r2SCAN+rVV10 run on rhombohedral LaAlO3(0001) deposited on hexagonal GaN(10-10), coincidence cell 2 finished: interface separation energy = 1.65 J/m², minimum interfacial distance = 1.88 Å, interface dipole = -1.38 eV
r2SCAN+rVV10 run on I41/amd Sn(110) on Fm-3m SrO(100) (remark: this method failed a lab check: work of separation) finished: interface separation energy = 0.597 J/m²